DFT results

r2SCAN predicts that SrTcO<sub>3</sub> (Pnma, #62) has a modulus of rigidity (G) of 80 GPa and a Young's modulus E of 210 GPa.
r²SCAN+rVV10 predicts that the (100) surface of Sr5Bi3O (I4/mcm) has an ionisation energy of 2.68 eV.